First-principles data

crystal	symmetry	system	theory	E_form [eV]
HfZr3CN3	R3m	neutral H interstitial, 32-atom cell, from the pure elements	DFT (PBE)	1.30
thortveitite-type Sc2Si2O7	-	neutral O-site vacancy (site 3 of 3), 33-atom cell, from the pure elements	SevenNet-l3i5 (machine-learned potential)	6.47